Cl on O's site in amorphous In-Ga-Zn oxide (In:Ga:Zn = 1:3:2)
functional: HSE06 (relaxed in HSE06)
remark: a learned potential made the glass; not checked against measurements; a lower hop is often missed; one hop doesn't show how mobile it is
standard deviation over sites of the lowest single-hop barrier (charge +1, Cl moves to another place): 0.70 eV

interstitial Cl in amorphous In-Ga-Zn oxide (In:Ga:Zn = 2:1:1)
functional: HISS
remark: a learned potential made the glass; not checked against measurements; a lower hop is often missed; one hop doesn't show how mobile it is; the sites that gave a value needn't be typical
standard deviation over sites of the lowest single-hop barrier (charge -1, Cl moves to another place): 0.57 eV

substitutional Cl at the O site in a-InGaZnO with In:Ga:Zn = 1:4:1
functional: HSE06 (relaxed in HSE06)
remark: a learned potential made the glass; not checked against measurements; a lower hop is often missed; one hop doesn't show how mobile it is
standard deviation over sites of the lowest single-hop barrier (charge +1, Cl moves to another place): 0.35 eV

O vacancy in amorphous In–Ta–O with a cation ratio In:Ta of 5:1
functional: HISS
remark: a learned potential made the glass; not checked against measurements
standard deviation over sites of the lowest single-hop barrier (charge +2, the vacancy moves): 0.45 eV

fluorine incorporated in place of oxygen in an amorphous In-Zn-O network (In-to-Zn ratio of 1 to 1)
functional: r2SCAN meta-GGA
remark: a learned potential made the glass; not checked against measurements; a lower hop is often missed; one hop doesn't show how mobile it is; the sites that gave a value needn't be typical
standard deviation over sites of the lowest single-hop barrier (charge +1, F moves to another place): 0.67 eV

O vacancy with one H inside, in amorphous InMgO (cation ratio In:Mg = 5:1)
functional: DD-PBE0
remark: a learned potential made the glass; not checked against measurements
standard deviation over sites of the lowest single-hop barrier (charge +1, from H on metal to a hydroxyl): 0.12 eV

Cl_i in a-In-Ga-Zn-O (In:Ga:Zn = 1:1:4)
functional: r2SCAN meta-GGA
remark: a learned potential made the glass; not checked against measurements; a lower hop is often missed; one hop doesn't show how mobile it is
standard deviation over sites of the lowest single-hop barrier (charge -1, Cl moves to another place): 0.68 eV

F_i in a-In-Ga-Zn-O (In:Ga:Zn = 3:2:1)
functional: r2SCAN meta-GGA
remark: a learned potential made the glass; not checked against measurements; a lower hop is often missed; one hop doesn't show how mobile it is
standard deviation over sites of the lowest single-hop barrier (charge -1, F moves to another place): 0.33 eV

H_i defect in amorphous In-Ti oxide, cation ratio In:Ti = 5:1
functional: DD-PBE0
remark: a learned potential made the glass; not checked against measurements
standard deviation over sites of the lowest single-hop barrier (charge +1, the proton moves to another O): 0.31 eV

interstitial H in amorphous In-W oxide (In:W = 5:1)
functional: HSE06 (relaxed in HSE06)
remark: a learned potential made the glass; not checked against measurements; in r2SCAN it would probably ionise first at some sites
standard deviation over sites of the lowest single-hop barrier (charge -1, from H on metal to a hydroxyl): 0.41 eV
standard deviation over sites of the lowest single-hop barrier (charge -1, H moves among the metals): 0.23 eV

Cl on O's site in amorphous InGaZnO4
functional: HSE06 (relaxed in HSE06)
remark: a learned potential made the glass; not checked against measurements; a lower hop is often missed; one hop doesn't show how mobile it is
standard deviation over sites of the lowest single-hop barrier (charge +1, Cl moves to another place): 0.88 eV